## LiSbTe2 (space group R-3m), gap: own, wavelength: 193, period: 100, width: 30, height: 150
r²SCAN+rVV10, with independent particles results
film's refractive index n at 193 nm: 1.20
film's extinction coefficient k at 193 nm: 1.11